Computed values

With r2SCAN meta-GGA, we obtain for YMnSb$_3$ (space group Pbcm, #57) a magnetisation of 0.30 T and a spin polarisation at Fermi level of 0.0 %.